Computed values

Task: estimate the r2SCAN result for Cs3MoReO8 [R3m].
Answer: average Bader volume of Cs 34.6 Å^3, average Bader volume of Mo 11.5 Å^3, average Bader volume of Re 12.1 Å^3 and average Bader volume of O 19.1 Å^3

Task: estimate the r2SCAN result for CeZrN2Te [P21/m].
Answer: average Bader volume of Ce 18.3 Å^3, average Bader volume of Zr 12.8 Å^3, average Bader volume of N 14.0 Å^3 and average Bader volume of Te 41.2 Å^3

Q: What does r²SCAN+rVV10 give for BaSrVS4 [P21/m]?
A: The average Bader volume of Ba is 26.9 Å^3, the average Bader volume of Sr is 18.8 Å^3, the average Bader volume of V is 10.0 Å^3 and the average Bader volume of S is 31.4 Å^3.

Q: What does r2SCAN give for BaV2O6 [C2/m]?
A: The average Bader volume of Ba is 24.1 Å^3, the average Bader volume of V is 6.7 Å^3 and the average Bader volume of O is 14.3 Å^3.

Task: estimate the r2SCAN result for Sc6SbO12 [R-3].
Answer: average Bader volume of Sc 8.4 Å^3, average Bader volume of Sb 8.8 Å^3 and average Bader volume of O 13.1 Å^3

Task: estimate the r²SCAN+rVV10 result for CH5N3 [P212121].
Answer: average Bader volume of C 7.6 Å^3, average Bader volume of H 2.6 Å^3 and average Bader volume of N 17.5 Å^3

Q: What does r2SCAN give for Ti2PdCu2Zn2 [R-3m]?
A: The average Bader volume of Ti is 10.8 Å^3, the average Bader volume of Pd is 19.0 Å^3, the average Bader volume of Cu is 14.6 Å^3 and the average Bader volume of Zn is 13.7 Å^3.

Task: estimate the r2SCAN result for Fe2SbS3 [Pm].
Answer: average Bader volume of Fe 9.9 Å^3, average Bader volume of Sb 20.4 Å^3 and average Bader volume of S 18.6 Å^3

Q: What does r²SCAN+U give for Ca2TiNbO6 [P21/m]?
A: The average Bader volume of Ca is 11.5 Å^3, the average Bader volume of Ti is 8.0 Å^3, the average Bader volume of Nb is 8.8 Å^3 and the average Bader volume of O is 13.2 Å^3.

Task: estimate the r²SCAN+rVV10 result for C6H8Cu2Mo3N6O10 [P-1].
Answer: average Bader volume of Cu 13.4 Å^3, average Bader volume of Mo 9.5 Å^3, average Bader volume of C 8.4 Å^3, average Bader volume of O 15.6 Å^3, average Bader volume of N 12.0 Å^3 and average Bader volume of H 5.3 Å^3

Q: What does r2SCAN give for Ti3MnPd2Al3 [P-62m]?
A: The average Bader volume of Ti is 11.0 Å^3, the average Bader volume of Mn is 18.3 Å^3, the average Bader volume of Pd is 24.0 Å^3 and the average Bader volume of Al is 11.9 Å^3.

Q: What does r2SCAN give for Ac(BH4)3 [Fm-3c]?
A: The average Bader volume of Ac is 23.2 Å^3, the average Bader volume of B is 3.7 Å^3 and the average Bader volume of H is 10.8 Å^3.

Task: estimate the r2SCAN result for NiNb3S6 [P6322].
Answer: average Bader volume of Ni 10.2 Å^3, average Bader volume of Nb 13.0 Å^3 and average Bader volume of S 20.9 Å^3

Task: estimate the r2SCAN result for Ca3La2Y2 [Cmmm].
Answer: average Bader volume of Ca 27.2 Å^3, average Bader volume of La 42.9 Å^3 and average Bader volume of Y 52.0 Å^3

Q: What does r²SCAN+rVV10 give for Tl6SeI2Br2 [C2/m]?
A: The average Bader volume of Tl is 32.3 Å^3, the average Bader volume of Se is 33.5 Å^3, the average Bader volume of I is 45.8 Å^3 and the average Bader volume of Br is 34.0 Å^3.

Q: What does r2SCAN give for Ni2CuZn3 [P4/mmm]?
A: The average Bader volume of Ni is 12.0 Å^3, the average Bader volume of Cu is 12.6 Å^3 and the average Bader volume of Zn is 11.5 Å^3.